Calculations on Co4ZrTiSi4 (P4/mmm) (1 + 1 superlattice) with PET-OMat-S (machine-learned potential) yield a formation energy of -0.70 eV/atom.

Calculations on CoNi₃Se₄ (P4̄3m) with r²SCAN+rVV10 yield a DOS near EF (about ±0.4 eV) of 0.691 states/eV per atom, an electron spin polarization in an energy window around EF of 26.51 %, a highest spin moment of any atom of 1.642 Bohr magnetons and a local orbital moment on the most magnetic species of 0.063 Bohr magnetons.

With DFT (r2SCAN), we obtain for As₂CdPb (I4̄2d) an atomic volume of 30.0 Å³/atom.

With rev-vdW-DF2, we obtain for rock-salt TaC (Fm-3m) a computed electronic band gap of 0.00 eV.

With MN15-L, we obtain for TaNbS4 (P-3m1) (1 + 1 superlattice) a computed electronic band gap of 0.00 eV.

Calculations on FeGa₂Ir₄Zn (P4/mmm) with DFT (r2SCAN) yield a single-crystal elastic constant C13 of 192.2 GPa, a single-crystal elastic constant C33 of 366.3 GPa, a single-crystal elastic constant C44 of 127.1 GPa, a highest spin moment of any atom of 3.428 Bohr magnetons, a local orbital moment on the most magnetic species of 0.068 Bohr magnetons and a Hill-averaged Poisson ratio of 0.311.

With hybrid DFT (HSE06), we obtain for AgCu2I4 (P-42m) a computed electronic band gap of 0.00 eV.

With DFT (r2SCAN), we obtain for CdZn2SeTe2 (C222) an atomic volume of 25.8 Å³/atom.